First-principles data

Task: estimate the harmonic transition-state theory on rev-vdW-DF2 result for AlH(CH₃)₂* → Al(CH₃)₂* + H* on Al₃Ta(110), Al-terminated, 3.6 N(CH₃)₂ nm⁻² precoverage (lateral cell area: 1.4 nm²) (remark: this method missed its lab check on clean surfaces' barriers; the layer rearranges into a higher form than its reference, and a lower one may exist).
Answer: log10 of the backward rate constant in s⁻¹ (300 °C, per site at unit coverages) 7.0

Task: estimate the harmonic transition-state theory on r2SCAN+rVV10//rev-vdW-DF2 result for Si₂H₆* dissociation to 2 SiH₃* on the Mo(321) surface covered with 3.0 (CH₃)₃CN per nm² (lateral cell area: 1.67 nm²) (remark: the same calculation in rev-vdW-DF2 missed its lab check on clean surfaces' barriers; the layer has a lower arrangement that the search missed; the layer rearranges into a higher form than its reference, and a lower one may exist; the search may have missed a lower arrangement of the layer; the path may rise further; only an estimate, as no saddle converged; may be too fast, as any rise to the separated fragments isn't counted; further bonds break past the saddle).
Answer: log10 of the backward rate constant in s⁻¹ (300 °C, per site at unit coverages) -18.6

Q: What does harmonic transition-state theory on rev-vdW-DF2 give for SiH₃F* dissociation to SiH₂F* + H* on the CoSi₂(110) surface exposing both Co and Si (remark: this method missed its lab check on barriers; it probably has a faster way to split; a reactant or product has no intact minimum)?
A: The log10 of the backward rate constant in s⁻¹ (300 °C, per site at unit coverages) is 1.8.

Task: estimate the harmonic transition-state theory on rev-vdW-DF2 result for the splitting of surface-bound SiH₂I₂ into surface-bound SiHI₂ and H on the Co/Si-terminated (100) face of CoSi already carrying 3.4 CH₂CHCH₂ adsorbates per square nanometer (lateral cell area: 1.17 nm²) (remark: this method missed its lab check on clean surfaces' barriers; the layer rearranges into a higher form than its reference, and a lower one may exist).
Answer: log10 of the backward rate constant in s⁻¹ (300 °C, per site at unit coverages) 11.6 and log10 of the reaction probability per collision from the gas (300 °C, if the layer doesn't block it) 0.0

Task: estimate the harmonic transition-state theory on rev-vdW-DF2 result for the reaction W(C6H6)* + O* → W* + cyclo[CH(O)CHCHCHCHCH]* on W(110) (remark: this method missed its lab check on barriers; the barrier may be far too high, as the path may not begin at the reactant's lowest pose; only an estimate, as no saddle converged).
Answer: log10 of the backward rate constant in s⁻¹ (300 °C, per site at unit coverages) 7.6

Q: What does harmonic transition-state theory on optB88-vdW//rev-vdW-DF2 give for the reaction Ru(EtCp)2* + O* → Ru(cyclo[C(CH2CH2)CHCHCHCH])(EtCp)* + OH* on Ru(10-11) (remark: the same calculation in rev-vdW-DF2 missed its lab check on barriers; an adsorbate's ring lies on the surface, and has nearly left its metal)?
A: The log10 of the backward rate constant in s⁻¹ (300 °C, per site at unit coverages) is -16.7.

Q: What does harmonic transition-state theory on optB88-vdW//rev-vdW-DF2 give for the surface reaction SiH₃Cl* ⟶ SiH₃* + Cl* over Si-terminated MnP-type RhSi (011) (b < a < c) bearing 12.6 Si per nm² of precoverage (lateral cell area: 1.58 nm²) (remark: the same calculation in rev-vdW-DF2 missed its lab check on clean surfaces' barriers; the surface itself rearranges; the search may have missed a lower arrangement of the layer)?
A: The log10 of the backward rate constant in s⁻¹ (300 °C, per site at unit coverages) is -0.7.

Task: estimate the harmonic transition-state theory on RPBE//rev-vdW-DF2 result for the transfer of hfac from adsorbed Ir(hfac)(CO) to the Ir(100) surface to leave adsorbed Ir(CO) (hfac: hexafluoroacetylacetonate) (remark: the barrier may be too low, as DFT didn't follow the whole path).
Answer: log10 of the backward rate constant in s⁻¹ (300 °C, per site at unit coverages) 4.1

Q: What does harmonic transition-state theory on rev-vdW-DF2 give for the reaction TaH(NH3)Cp2* → Ta(NH3)Cp2* + H* on N-terminated ε-TaN(10-11) (remark: this method missed its lab check on barriers; the barrier may be far too high, as the path may not begin at the reactant's lowest pose)?
A: The log10 of the backward rate constant in s⁻¹ (300 °C, per site at unit coverages) is -1.2.

Q: What does harmonic transition-state theory on optB88-vdW//rev-vdW-DF2 give for CH₃(ads) → CH₂(ads) + H(ads) on Rh(211) (CH₃ precoverage 7.5 nm⁻²) (lateral cell area: 1.07 nm²) (remark: the same calculation in rev-vdW-DF2 missed its lab check on clean surfaces' barriers; an adsorbed state may be short-lived; the layer rearranges into a higher form than its reference, and a lower one may exist)?
A: The log10 of the backward rate constant in s⁻¹ (300 °C, per site at unit coverages) is 8.0.

Task: estimate the harmonic transition-state theory on RPBE//rev-vdW-DF2 result for the Langmuir–Hinshelwood step H₂* + F* → HF* + H* on F-precovered (9.9 F per nm²) Al/Rh-terminated RhAl(110) (lateral cell area: 1.01 nm²) (remark: the surface itself rearranges; the layer rearranges into a lower form than its reference; the layer has a lower arrangement that the search missed; the barrier may be too high, as the path starts above the reactants' lowest state; the search may have missed a lower arrangement of the layer; may include a further rebuilding of the surface; only an estimate, as no saddle converged).
Answer: log10 of the backward rate constant in s⁻¹ (300 °C, per site at unit coverages) 5.9

Q: What does harmonic transition-state theory on optB88-vdW//rev-vdW-DF2 give for the reaction Ni(cyclo[CCHCHCHCH])(CH2CHCH2)* → Ni(CH2CHCH2)* + cyclo[CCHCHCHCH]* on Al-terminated Ni2Al3(10-11) (remark: the same calculation in rev-vdW-DF2 missed its lab check on barriers)?
A: The log10 of the backward rate constant in s⁻¹ (300 °C, per site at unit coverages) is 7.3.

Task: estimate the harmonic transition-state theory on optB88-vdW//rev-vdW-DF2 result for the reaction Zr(C2H5)Cp2Cl* + H* → ZrCp2Cl* + C2H6* on Al-terminated D023-ZrAl3(110) (remark: the same calculation in rev-vdW-DF2 missed its lab check on barriers).
Answer: log10 of the backward rate constant in s⁻¹ (300 °C, per site at unit coverages) -2.5

Task: estimate the harmonic transition-state theory on RPBE//rev-vdW-DF2 result for the reaction SiH2CH3* → CH3* + SiH2* on Ni/Si-terminated NiSi(010) (axes b < a < c).
Answer: log10 of the backward rate constant in s⁻¹ (300 °C, per site at unit coverages) 1.4

Q: What does harmonic transition-state theory on optB88-vdW//rev-vdW-DF2 give for the reaction Al(acac)Cl2* → Al(acac)Cl* + Cl* on Al-terminated NiAl(100) (acac: acetylacetonate) (remark: the same calculation in rev-vdW-DF2 missed its lab check on barriers)?
A: The log10 of the backward rate constant in s⁻¹ (300 °C, per site at unit coverages) is 9.4 and the log10 of the reaction probability per collision from the gas (300 °C) is 0.0.

Q: What does harmonic transition-state theory on rev-vdW-DF2 give for the reaction Hf(N(CH3)2)4* + H* → Hf(N(CH3)2)3* + HN(CH3)2* on Hf/N-terminated HfN(100) (remark: this method missed its lab check on barriers; the saddle is only one stage's, and another may be higher; DFT didn't follow the whole path)?
A: The log10 of the backward rate constant in s⁻¹ (300 °C, per site at unit coverages) is 0.1.

Q: What does harmonic transition-state theory on optB88-vdW//rev-vdW-DF2 give for the reaction Si2H6* → 2 SiH3* on Si-terminated C54-TiSi2(111) precovered with 5.9 I per nm² (1.36 nm² cell) (remark: the same calculation in rev-vdW-DF2 missed its lab check on clean surfaces' barriers; the surface itself rearranges; the layer has a lower arrangement that the search missed; the saddle has no imaginary mode on a rigid slab; the layer rearranges into a higher form than its reference, and a lower one may exist)?
A: The log10 of the backward rate constant in s⁻¹ (300 °C, per site at unit coverages) is -1.5.

Task: estimate the harmonic transition-state theory on rev-vdW-DF2 result for the Mo(NH)F(a) + H(a) → Mo(NH)(a) + HF(a) step on a β-Mo₂N(001) slab with both Mo and N in the terminating layer (remark: this method missed its lab check on barriers; the program warned about an electronic state).
Answer: log10 of the backward rate constant in s⁻¹ (300 °C, per site at unit coverages) 11.0

Q: What does harmonic transition-state theory on RPBE//rev-vdW-DF2 give for the reaction Si(CH3)3(OC(CH3)(CHC(CH3)(O)))* → acac* + Si(CH3)3* on Co(0001) (acac: acetylacetonate)?
A: The log10 of the backward rate constant in s⁻¹ (300 °C, per site at unit coverages) is 0.2 and the log10 of the reaction probability per collision from the gas (300 °C) is -27.0.

Task: estimate the harmonic transition-state theory on rev-vdW-DF2 result for SiH₄(a) → SiH₃(a) + H(a) on Si-terminated Mo₃Si(110) predosed to a coverage of 17.7 F atoms/nm² (lateral cell area: 1.35 nm²) (remark: this method missed its lab check on clean surfaces' barriers; the surface itself rearranges; the layer rearranges into a higher form than its reference, and a lower one may exist; the barrier may be too high, as the path starts above the reactants' lowest state).
Answer: log10 of the backward rate constant in s⁻¹ (300 °C, per site at unit coverages) 7.8

Task: estimate the harmonic transition-state theory on RPBE//rev-vdW-DF2 result for the reaction AlH2(dmap)* → AlH(dmap)* + H* on Al/Cu-terminated θ-CuAl2(101) (dmap: 1-dimethylamino-2-propoxide) (remark: the path may not begin at the reactant's pose).
Answer: log10 of the backward rate constant in s⁻¹ (300 °C, per site at unit coverages) 6.4 and log10 of the reaction probability per collision from the gas (300 °C) -3.6

Q: What does harmonic transition-state theory on RPBE//rev-vdW-DF2 give for NH₃* + O* ⟶ NH₂* + OH* on the mixed Sc-Si termination of ScSi(010) with axes c < a < b?
A: The log10 of the backward rate constant in s⁻¹ (300 °C, per site at unit coverages) is 5.0.

Q: What does harmonic transition-state theory on rev-vdW-DF2 give for the reaction SiH3CH3* → SiH2CH3* + H* on Si-terminated NbSi2(10-12) precovered with 3.9 N(CH3)2 per nm² (1.53 nm² cell) (remark: this method missed its lab check on clean surfaces' barriers; the surface itself rearranges; the layer rearranges into a higher form than its reference, and a lower one may exist)?
A: The log10 of the backward rate constant in s⁻¹ (300 °C, per site at unit coverages) is 5.2.

Q: What does harmonic transition-state theory on rev-vdW-DF2 give for the reaction Pt(CH3)2(Cp)* → Pt(CH3)(Cp)* + CH3* on Si-terminated PtSi(011) (axes b < a < c) (remark: this method missed its lab check on barriers; the surface itself rearranges)?
A: The log10 of the backward rate constant in s⁻¹ (300 °C, per site at unit coverages) is -1.8.

Task: estimate the harmonic transition-state theory on r2SCAN+rVV10//rev-vdW-DF2 result for AlH(CH₃)₂* dissociation to AlH(CH₃)* and CH₃* on Al–Co-terminated CoAl(110) with an adlayer of 14.3 Al atoms nm⁻² (lateral cell area: 0.91 nm²) (remark: the same calculation in rev-vdW-DF2 missed its lab check on clean surfaces' barriers; the slab's lower magnetic state isn't used).
Answer: log10 of the backward rate constant in s⁻¹ (300 °C, per site at unit coverages) 7.0 and log10 of the reaction probability per collision from the gas (300 °C) 0.0

Q: What does harmonic transition-state theory on optB88-vdW//rev-vdW-DF2 give for N(CH₃)₂(a) → CH₃NCH₂(a) + H(a) on Al-terminated Al₃Ti(110) predosed to a coverage of 11.4 C atoms/nm² (lateral cell area: 1.4 nm²) (remark: the same calculation in rev-vdW-DF2 missed its lab check on clean surfaces' barriers; the surface itself rearranges; the barrier may be too high, as the path starts above the reactants' lowest state; may include a further rebuilding of the surface)?
A: The log10 of the backward rate constant in s⁻¹ (300 °C, per site at unit coverages) is 6.1.

Task: estimate the harmonic transition-state theory on RPBE//rev-vdW-DF2 result for SiHCl₃(a) → SiHCl₂(a) + Cl(a) on Si-terminated TaSi₂(101̄2) predosed to a coverage of 6.5 I atoms/nm² (lateral cell area: 1.53 nm²) (remark: the surface itself rearranges; the layer rearranges into a higher form than its reference, and a lower one may exist; an adsorbed state may be short-lived; the search may have missed a lower arrangement of the layer).
Answer: log10 of the backward rate constant in s⁻¹ (300 °C, per site at unit coverages) -0.3